Calculated properties

## Sn3Ge3S2Te4 (space group Cm)
DFT (r2SCAN) results
remark: doubtful: the cells may differ in a second way, such as a distortion that only some of them made, so their differences needn't come from the stated change
highest Γ-point phonon frequency of the simulation cell: 227.8 1/cm

## tetragonal Au5PtCr2 (space group I4/mmm)
DFT (PBEsol) results
magnetization M: 1.09 μB/atom

## orthorhombic CaO2 (space group Pna2_1), -3% equibiaxial strain in (001), other strain components zero
DFT (PBEsol) results
E_strain: 16.64 meV/atom
⟨σ_∥⟩ (tension positive): -7.701 GPa

## trigonal VHf3P4 (space group P3m1)
WC results
remark: doubtful
largest local spin magnetic moment μ_spin: 0.446 μ_B

## MnZn3N (space group P4/mmm)
DFT (PBEsol) results
a-axis length: 4.081 Å
c: 3.818 Å
calculated density: 6.922 g/cc
mean nearest-neighbour distance: 2.139 Å
average distance from Mn to its 2 nearest neighbors: 1.909 Å

## monoclinic Hg2Cd4Se2TeS3 (space group C2)
hybrid DFT (HSE06) results
calculated lowest direct band-gap energy E_dir: 1.079 eV

## CdHg4SeTe4 (space group R3m)
SevenNet-l3i5 (machine-learned potential) results
remark: without LO-TO splitting
highest phonon wavenumber at q = 0 (without LO–TO splitting): 164 1/cm

## tetragonal NiRh2LaB (space group P4/mmm)
DFT (r2SCAN) results
electronic DOS in a window of about ±0.2 eV centered on the Fermi energy: 0.165 states/eV per atom
orientationally averaged unscreened plasma frequency: 2.853 eV
in-plane Drude plasma frequency: 3.123 eV
c-axis unscreened plasma energy: 2.219 eV
ρ × λ (directional average): 39.73 10⁻¹⁶ Ω m²
basal-plane resistivity scaling figure of merit (ρ_0λ): 33.98 10⁻¹⁶ Ω m²